Calculated properties

Within r²SCAN shifted to the HSE06 gap, triclinic K2CeCuF8 in #2 is found to have a direct absorption onset at α = 1 μm⁻¹ of 3.40 eV, a computed energy difference ΔE (absorption onset minus band gap) of 0.20 eV, a direct absorption onset at α = 10 μm⁻¹ of 3.57 eV, a direct absorption coefficient at 589 nm of 0.00 per μm and a limiting efficiency of a 0.5-micrometre-thick solar cell based on the direct absorption spectrum of 1.8 %. Within r²SCAN+U shifted to the HSE06 gap, monoclinic FeAs3O9 in #9 is found to have a direct absorption onset at α = 1 μm⁻¹ of 4.30 eV, a computed energy difference ΔE (absorption onset minus band gap) of 0.11 eV, a direct absorption onset at α = 10 μm⁻¹ of 4.76 eV, a direct absorption coefficient at 589 nm of 0.00 per μm and a limiting efficiency of a 0.5-micrometre-thick solar cell based on the direct absorption spectrum of 0.0 %. Within r²SCAN shifted to the HSE06 gap, orthorhombic Ra(HF2)2 in #70 is found to have a direct absorption onset at α = 1 μm⁻¹ of 9.09 eV, a computed energy difference ΔE (absorption onset minus band gap) of 0.19 eV, a direct absorption onset at α = 10 μm⁻¹ of 9.91 eV, a direct absorption coefficient at 589 nm of 0.00 per μm and a limiting efficiency of a 0.5-micrometre-thick solar cell based on the direct absorption spectrum of 0.0 %. rhombohedral Rb2Ti(IO3)6 in #148 was studied in r²SCAN shifted to the HSE06 gap, where its direct absorption onset at α = 1 μm⁻¹ equals 4.16 eV, its computed energy difference ΔE (absorption onset minus band gap) equals 0.16 eV, its direct absorption onset at α = 10 μm⁻¹ equals 4.18 eV, its direct absorption coefficient at 589 nm equals 0.00 per μm and its limiting efficiency of a 0.5-micrometre-thick solar cell based on the direct absorption spectrum equals 0.0 %. CdScPuO6 in P-31c was studied in r²SCAN shifted to the HSE06 gap, where its direct absorption onset at α = 1 μm⁻¹ equals 3.08 eV, its computed energy difference ΔE (absorption onset minus band gap) equals 0.32 eV, its direct absorption onset at α = 10 μm⁻¹ equals 3.25 eV, its direct absorption coefficient at 589 nm equals 0.00 per μm and its limiting efficiency of a 0.5-micrometre-thick solar cell based on the direct absorption spectrum equals 4.0 %. Within r²SCAN shifted to the HSE06 gap, monoclinic EuSnF7 in #14 is found to have a direct absorption onset at α = 1 μm⁻¹ of 5.10 eV, a computed energy difference ΔE (absorption onset minus band gap) of 0.00 eV, a direct absorption onset at α = 10 μm⁻¹ of 10.88 eV, a direct absorption coefficient at 589 nm of 0.00 per μm and a limiting efficiency of a 0.5-micrometre-thick solar cell based on the direct absorption spectrum of 0.0 %. Within r²SCAN+U shifted to the HSE06 gap, monoclinic MnP2O8 in #15 is found to have a direct absorption onset at α = 1 μm⁻¹ of 3.42 eV, a computed energy difference ΔE (absorption onset minus band gap) of 0.06 eV, a direct absorption onset at α = 10 μm⁻¹ of 3.64 eV, a direct absorption coefficient at 589 nm of 0.00 per μm and a limiting efficiency of a 0.5-micrometre-thick solar cell based on the direct absorption spectrum of 1.6 %. Sr(N3)Br in P21/m was studied in r²SCAN shifted to the HSE06 gap, where its direct absorption onset at α = 1 μm⁻¹ equals 5.58 eV, its computed energy difference ΔE (absorption onset minus band gap) equals 0.38 eV, its direct absorption onset at α = 10 μm⁻¹ equals 5.77 eV, its direct absorption coefficient at 589 nm equals 0.00 per μm and its limiting efficiency of a 0.5-micrometre-thick solar cell based on the direct absorption spectrum equals 0.0 %. C24H20AlCl4P in I-4 was studied in r²SCAN+rVV10 shifted to the HSE06 gap, where its direct absorption onset at α = 1 μm⁻¹ equals 4.99 eV, its computed energy difference ΔE (absorption onset minus band gap) equals 0.11 eV, its direct absorption onset at α = 10 μm⁻¹ equals 4.99 eV, its direct absorption coefficient at 589 nm equals 0.00 per μm and its limiting efficiency of a 0.5-micrometre-thick solar cell based on the direct absorption spectrum equals 0.0 %. Within r²SCAN+U+rVV10 shifted to the HSE06 gap, hexagonal Cs3V2Cl9 in #194 is found to have a direct absorption onset at α = 1 μm⁻¹ of 2.90 eV, a computed energy difference ΔE (absorption onset minus band gap) of 0.13 eV, a direct absorption onset at α = 10 μm⁻¹ of 4.26 eV, a direct absorption coefficient at 589 nm of 0.00 per μm and a limiting efficiency of a 0.5-micrometre-thick solar cell based on the direct absorption spectrum of 2.5 %. Within r²SCAN shifted to the HSE06 gap, triclinic Lu4Zr3O12 in #1 is found to have a direct absorption onset at α = 1 μm⁻¹ of 6.07 eV, a computed energy difference ΔE (absorption onset minus band gap) of 0.11 eV, a direct absorption onset at α = 10 μm⁻¹ of 6.14 eV, a direct absorption coefficient at 589 nm of 0.00 per μm and a limiting efficiency of a 0.5-micrometre-thick solar cell based on the direct absorption spectrum of 0.0 %. K6IBr5 in C2/m was studied in r²SCAN+rVV10 shifted to the HSE06 gap, where its direct absorption onset at α = 1 μm⁻¹ equals 5.38 eV, its computed energy difference ΔE (absorption onset minus band gap) equals 0.04 eV, its direct absorption onset at α = 10 μm⁻¹ equals 6.32 eV, its direct absorption coefficient at 589 nm equals 0.00 per μm and its limiting efficiency of a 0.5-micrometre-thick solar cell based on the direct absorption spectrum equals 0.0 %. Within r²SCAN+rVV10 shifted to the HSE06 gap, C7H11NO8Sr in P-1 is found to have a direct absorption onset at α = 1 μm⁻¹ of 4.90 eV, a computed energy difference ΔE (absorption onset minus band gap) of 0.05 eV, a direct absorption onset at α = 10 μm⁻¹ of 4.99 eV, a direct absorption coefficient at 589 nm of 0.00 per μm and a limiting efficiency of a 0.5-micrometre-thick solar cell based on the direct absorption spectrum of 0.0 %. RbK2PbCl5 in Immm was studied in r²SCAN shifted to the HSE06 gap+SOC, where its direct absorption onset at α = 1 μm⁻¹ equals 3.33 eV, its computed energy difference ΔE (absorption onset minus band gap) equals 0.08 eV, its direct absorption onset at α = 10 μm⁻¹ equals 3.33 eV, its direct absorption coefficient at 589 nm equals 0.00 per μm and its limiting efficiency of a 0.5-micrometre-thick solar cell based on the direct absorption spectrum equals 2.1 %. Within r²SCAN+U+rVV10 shifted to the HSE06 gap, hexagonal CsVCl3 in #194 is found to have a direct absorption onset at α = 1 μm⁻¹ of 4.57 eV, a computed energy difference ΔE (absorption onset minus band gap) of 0.21 eV, a direct absorption onset at α = 10 μm⁻¹ of 5.30 eV, a direct absorption coefficient at 589 nm of 0.00 per μm and a limiting efficiency of a 0.5-micrometre-thick solar cell based on the direct absorption spectrum of 0.0 %. TlTiO(PO4) in Pna21 was studied in r²SCAN shifted to the HSE06 gap, where its direct absorption onset at α = 1 μm⁻¹ equals 4.09 eV, its computed energy difference ΔE (absorption onset minus band gap) equals 0.14 eV, its direct absorption onset at α = 10 μm⁻¹ equals 4.23 eV, its direct absorption coefficient at 589 nm equals 0.00 per μm and its limiting efficiency of a 0.5-micrometre-thick solar cell based on the direct absorption spectrum equals 0.0 %. tetragonal Ac3O4I in #123 was studied in r²SCAN shifted to the HSE06 gap, where its direct absorption onset at α = 1 μm⁻¹ equals 4.29 eV, its computed energy difference ΔE (absorption onset minus band gap) equals 0.44 eV, its direct absorption onset at α = 10 μm⁻¹ equals 5.45 eV, its direct absorption coefficient at 589 nm equals 0.00 per μm and its limiting efficiency of a 0.5-micrometre-thick solar cell based on the direct absorption spectrum equals 0.0 %. Within r²SCAN shifted to the HSE06 gap, K3Nd2HoO6 in C2/m (remark: 4f levels left out) is found to have a direct absorption onset at α = 1 μm⁻¹ of 5.35 eV, a computed energy difference ΔE (absorption onset minus band gap) of 0.11 eV, a direct absorption onset at α = 10 μm⁻¹ of 5.58 eV, a direct absorption coefficient at 589 nm of 0.00 per μm and a limiting efficiency of a 0.5-micrometre-thick solar cell based on the direct absorption spectrum of 0.0 %. NaTlBeCl4 in P21/m was studied in r²SCAN shifted to the HSE06 gap+SOC, where its direct absorption onset at α = 1 μm⁻¹ equals 5.29 eV, its computed energy difference ΔE (absorption onset minus band gap) equals 0.23 eV, its direct absorption onset at α = 10 μm⁻¹ equals 5.46 eV, its direct absorption coefficient at 589 nm equals 0.00 per μm and its limiting efficiency of a 0.5-micrometre-thick solar cell based on the direct absorption spectrum equals 0.0 %. Within r²SCAN+rVV10 shifted to the HSE06 gap, rhombohedral La2(C3H2O6)3·6H2O in #155 is found to have a direct absorption onset at α = 1 μm⁻¹ of 5.85 eV, a computed energy difference ΔE (absorption onset minus band gap) of 0.01 eV, a direct absorption onset at α = 10 μm⁻¹ of 7.05 eV, a direct absorption coefficient at 589 nm of 0.00 per μm and a limiting efficiency of a 0.5-micrometre-thick solar cell based on the direct absorption spectrum of 0.0 %. Within r²SCAN+U+rVV10 shifted to the HSE06 gap, Rb3HgMn2Cl9 in P-3m1 is found to have a direct absorption onset at α = 1 μm⁻¹ of 2.98 eV, a computed energy difference ΔE (absorption onset minus band gap) of 0.18 eV, a direct absorption onset at α = 10 μm⁻¹ of 3.84 eV, a direct absorption coefficient at 589 nm of 0.00 per μm and a limiting efficiency of a 0.5-micrometre-thick solar cell based on the direct absorption spectrum of 4.8 %. orthorhombic Li2AgCl3 in #43 was studied in r²SCAN shifted to the HSE06 gap, where its direct absorption onset at α = 1 μm⁻¹ equals 4.80 eV, its computed energy difference ΔE (absorption onset minus band gap) equals 0.13 eV, its direct absorption onset at α = 10 μm⁻¹ equals 6.73 eV, its direct absorption coefficient at 589 nm equals 0.00 per μm and its limiting efficiency of a 0.5-micrometre-thick solar cell based on the direct absorption spectrum equals 0.0 %. Within r²SCAN shifted to the HSE06 gap, monoclinic BaReO4F in #12 is found to have a direct absorption onset at α = 1 μm⁻¹ of 5.58 eV, a computed energy difference ΔE (absorption onset minus band gap) of 0.05 eV, a direct absorption onset at α = 10 μm⁻¹ of 5.66 eV, a direct absorption coefficient at 589 nm of 0.00 per μm and a limiting efficiency of a 0.5-micrometre-thick solar cell based on the direct absorption spectrum of 0.0 %. Within r²SCAN+U shifted to the HSE06 gap, monoclinic CrSn(SO4)2 in #12 is found to have a direct absorption onset at α = 1 μm⁻¹ of 3.65 eV, a computed energy difference ΔE (absorption onset minus band gap) of 0.48 eV, a direct absorption onset at α = 10 μm⁻¹ of 6.42 eV, a direct absorption coefficient at 589 nm of 0.00 per μm and a limiting efficiency of a 0.5-micrometre-thick solar cell based on the direct absorption spectrum of 1.2 %. Ca3UO6 in P21/c was studied in r²SCAN shifted to the HSE06 gap, where its direct absorption onset at α = 1 μm⁻¹ equals 4.23 eV, its computed energy difference ΔE (absorption onset minus band gap) equals 0.17 eV, its direct absorption onset at α = 10 μm⁻¹ equals 5.28 eV, its direct absorption coefficient at 589 nm equals 0.00 per μm and its limiting efficiency of a 0.5-micrometre-thick solar cell based on the direct absorption spectrum equals 0.0 %. Within r²SCAN shifted to the HSE06 gap, monoclinic Cs4V2O7 in #12 is found to have a direct absorption onset at α = 1 μm⁻¹ of 5.17 eV, a computed energy difference ΔE (absorption onset minus band gap) of 0.03 eV, a direct absorption onset at α = 10 μm⁻¹ of 5.29 eV, a direct absorption coefficient at 589 nm of 0.00 per μm and a limiting efficiency of a 0.5-micrometre-thick solar cell based on the direct absorption spectrum of 0.0 %. ferroelectric LiTaO3 in #161 was studied in r²SCAN shifted to the HSE06 gap, where its direct absorption onset at α = 1 μm⁻¹ equals 5.47 eV, its computed energy difference ΔE (absorption onset minus band gap) equals 0.05 eV, its direct absorption onset at α = 10 μm⁻¹ equals 5.77 eV, its direct absorption coefficient at 589 nm equals 0.00 per μm and its limiting efficiency of a 0.5-micrometre-thick solar cell based on the direct absorption spectrum equals 0.0 %. Within r²SCAN+U+rVV10 shifted to the HSE06 gap, triclinic FeTa2F12 in #2 is found to have a direct absorption onset at α = 1 μm⁻¹ of 3.86 eV, a computed energy difference ΔE (absorption onset minus band gap) of 0.10 eV, a direct absorption onset at α = 10 μm⁻¹ of 6.19 eV, a direct absorption coefficient at 589 nm of 0.00 per μm and a limiting efficiency of a 0.5-micrometre-thick solar cell based on the direct absorption spectrum of 0.1 %. Within r²SCAN shifted to the HSE06 gap, Bi2CdGeO6 in Pbcn is found to have a direct absorption onset at α = 1 μm⁻¹ of 3.66 eV, a computed energy difference ΔE (absorption onset minus band gap) of 0.51 eV, a direct absorption onset at α = 10 μm⁻¹ of 4.55 eV, a direct absorption coefficient at 589 nm of 0.00 per μm and a limiting efficiency of a 0.5-micrometre-thick solar cell based on the direct absorption spectrum of 0.7 %. monoclinic K2CeAlSi4O12 in #15 was studied in r²SCAN+U shifted to the HSE06 gap, where its direct absorption onset at α = 1 μm⁻¹ equals 5.18 eV, its computed energy difference ΔE (absorption onset minus band gap) equals 1.61 eV, its direct absorption onset at α = 10 μm⁻¹ equals 8.04 eV, its direct absorption coefficient at 589 nm equals 0.00 per μm and its limiting efficiency of a 0.5-micrometre-thick solar cell based on the direct absorption spectrum equals 0.1 %. Within r²SCAN shifted to the HSE06 gap, HoSeF in Pnma (remark: 4f levels left out) is found to have a direct absorption onset at α = 1 μm⁻¹ of 3.34 eV, a computed energy difference ΔE (absorption onset minus band gap) of 0.45 eV, a direct absorption onset at α = 10 μm⁻¹ of 3.88 eV, a direct absorption coefficient at 589 nm of 0.00 per μm and a limiting efficiency of a 0.5-micrometre-thick solar cell based on the direct absorption spectrum of 2.1 %. Within r²SCAN shifted to the HSE06 gap, monoclinic Dy2HgO4 in #12 (remark: 4f levels left out) is found to have a direct absorption onset at α = 1 μm⁻¹ of 3.91 eV, a computed energy difference ΔE (absorption onset minus band gap) of 0.23 eV, a direct absorption onset at α = 10 μm⁻¹ of 4.52 eV, a direct absorption coefficient at 589 nm of 0.00 per μm and a limiting efficiency of a 0.5-micrometre-thick solar cell based on the direct absorption spectrum of 0.1 %.